Simulation summary

Ag in Fm-3m, free-standing 0.98 nm diameter [111] nanowire, 31 atoms per repeat, 300 K, current along the wire | PBEsol on rescaled r²SCAN geometries (remark: not checked against measurements) | ballistic conductance Gb 5.53 G₀ | ballistic electrical conductance divided by cross-section area 0.583 ×10¹⁵ S/m² | (G_bal/A)/(G_bal/A)_bulk 0.662 | conductivity relative to bulk at the same constant relaxation time 0.350
hydrogenated amorphous silicon carbonitride (SiCN:H) with 39% H (modelled as Si36N22C28H54), reaction Si-CH3 + H2S → Si-SH + CH4 of one molecule with one Si-CH3 bond, at one 1.88 Å bond picked for a low transition state, with the attacked Si bonded to 1 N and 3 C, and the leaving C to 3 H and 1 Si at angles of 106°, 112° and 116° to the bond | PBE0-D3(BJ) on r²SCAN+rVV10 geometries (remark: not checked against measurements; the glass is a bond-switching model) | encounter complex energy relative to the infinitely separated molecule and glass -0.44 eV
the reaction Mo(Cp)* → Mo* + (Cp)* on Mo(110) | harmonic transition-state theory on RPBE//rev-vdW-DF2 | log10 of the rate constant of the forward reaction in s⁻¹ at 200 °C 11.4 | log10 of the rate constant of the forward reaction in s⁻¹ at 300 °C 11.6 | log10 of the rate constant of the forward reaction in s⁻¹ at 400 °C 11.8 | log10 kb (s⁻¹ per site, unit coverages) at 300 °C 10.7
bcc-W ATGB Σ3 (110)/(114) (tilt axis [1-10]) | r²SCAN + Landauer transport (remark: this method missed its lab check) | area-normalized resistance 1.61 fΩ m² | mean probability of electron backscattering into the (110) grain for incidence from that grain 55.6 % | mean probability of electron backscattering into the (114) grain for incidence from that grain 59.2 % | area-normalized Landauer conductance 0.3555 ×10¹⁵ S/m²
LuRu2Si2 in I4/mmm, #139, geometry optimized at the r²SCAN level | HSE06 + Boltzmann transport with a constant mean free path (remark: the same calculation in r2SCAN missed its lab check) | apparent carrier concentration from the magnitude of the mean Hall coefficient at 295 K 4.23 ×10²² cm⁻³ | Hall mobility per nanometre of carrier mean free path (T = 295 K) 1.08 cm²/(V s)
fcc Ir(100) roughened by a half-monolayer strip of its own atoms between two straight steps, step spacing ≈ 13.6 Å, surface cell area 74 Å² | LAK + Boltzmann transport (remark: the same calculation in r2SCAN missed its lab check) | 1 - p (0 for a specular surface) 0.542 | surface-scattering contribution to the resistivity–thickness product per surface, thick-film limit, averaged over current directions 4.07 μΩ cm nm | single-surface contribution to Δρ·d in a thick film with [011] current parallel to the steps 3.08 μΩ cm nm | Δρ·d per surface (thick-film limit, current along [01-1], across the steps) 5.07 μΩ cm nm
the gas-phase reaction WCl(OH)5 → WCl(OH)4 + OH | ωB97M(2)//PBE0-D3(BJ) (remark: not checked against measurements) | bond strength as the dissociation enthalpy at T = 298 K 313.7 kJ/mol
free pair of neutral sulfur and bismuth atoms, lowest state identified, spin-unrestricted SCF | scalar-relativistic CCSD(T) (remark: unlike r2SCAN's) | net number of unpaired electrons at 0.6 Å 1
gas-phase protolysis Ni(CH2CHCH2)Cp + HI → NiCpI + CH3CHCH2 | ωB97X-D3(BJ) | entropy change from separated reactants to the transition state on the singlet potential energy surface at 298 K and 1 bar -144.5 J/(mol K) | change in zero-point energy on going from the free reactants to the singlet transition state 3.3 kJ/mol
gaseous BMeEt⁺, singlet, cation of: ethyl(methyl)boron | ωB97X-D3(BJ) | zero-point energy EZP 2.823 eV
a single Ir adatom on Cu(111) under 3% of biaxial compression | PBEsol (remark: the same calculation in r2SCAN+rVV10 missed its lab check on metal adatoms) | adsorption energy relative to the free atom (negative = bound) -4.919 eV
the gas-phase dissociative ionization e⁻ + BMe(OH) → B(OH) + CH3⁺ + 2 e⁻ | B2GP-PLYP-D3(BJ)//ωB97X-D3(BJ) (remark: not checked against measurements) | thermochemical threshold Eth(0 K) 12.17 eV